Calculated properties

With BLYP, we obtain for CaPb2Te3 in Immm, orthorhombic (+0.5% strain applied along the [010] axis) a hole mass (harmonic mean over directions) of 0.178 m_e.
Calculations on Cd2ZnSSe2 in Cmc2_1, orthorhombic (+2.4% strain applied along the [100] axis) with r2SCAN yield a hole mass (harmonic mean over directions) of 0.355 m_e, an energy relative to the unstrained cell of 2.298 meV/atom and a uniaxial stress, positive in tension of 1.289 GPa.
With PBEsol, we obtain for PbZnS2 in I-42d, tetragonal a hole mass (harmonic mean over directions) of 1.015 m_e.
With LDA, we obtain for As2S2Se in R-3m (-0.75% biaxial strain in the (0001) plane) a hole mass (harmonic mean over directions) of 0.526 m_e.
With MS2, we obtain for Ag2InAsTe4 in I-4, tetragonal a hole mass (harmonic mean over directions) of 0.688 m_e.
With LDA, we obtain for C12H4Cl4S4 in P2_1/c, monoclinic (remark: doubtful) a hole mass (harmonic mean over directions) of 5.771 m_e.
Calculations on BaRhO6I in P312, trigonal with r2SCAN (remark: doubtful: two programs disagree under PBEsol) yield a hole mass (harmonic mean over directions) of 4.225 m_e.
With PBEsol, we obtain for RbKS in Pnma, orthorhombic a hole mass (harmonic mean over directions) of 1.577 m_e, a shear modulus (Hill average) of 10.24 GPa, a Young's modulus (Hill average) of 26.31 GPa, a Poisson's ratio (Hill average) of 0.285 and a longitudinal speed of sound in a polycrystal of 3.516 km/s.
Calculations on NaRhS2 in R3m with PBEsol yield a hole mass (harmonic mean over directions) of 1.429 m_e, a shear modulus (Hill average) of 28.38 GPa, a Young's modulus (Hill average) of 75.37 GPa, an elastic constant C11 of 149.8 GPa and an elastic constant C12 of 56.22 GPa.
Calculations on Au2SnS2Se in Cmc2_1, orthorhombic with LDA (remark: doubtful) yield a hole mass (harmonic mean over directions) of 0.605 m_e.
Calculations on KTaN2 in Fd-3m with PBEsol (remark: doubtful) yield a hole mass (harmonic mean over directions) of 0.510 m_e.
Calculations on CIN in R3m, rhombohedral with r2SCAN+D3(BJ)+SOC yield a hole mass (harmonic mean over directions) of 1.547 m_e.
With TASK, we obtain for InGaAl2BP5 in Cm, monoclinic a hole mass (harmonic mean over directions) of 0.401 m_e.
With r2SCAN, we obtain for Ba3SrNb2O9 in P-3m1 (+1.2% uniaxial strain along [11-20]) a hole mass (harmonic mean over directions) of 1.844 m_e, an energy relative to the unstrained cell of 0.947 meV/atom and a uniaxial stress, positive in tension of 1.800 GPa.
With r2SCAN, we obtain for ZnGeO3 ilmenite a hole mass (harmonic mean over directions) of 2.126 m_e.
Calculations on BeZnSiGeAs4 in P1, triclinic with r2SCAN yield a hole mass (harmonic mean over directions) of 0.198 m_e and an energy relative to the I-4 order of -2.541 meV/atom.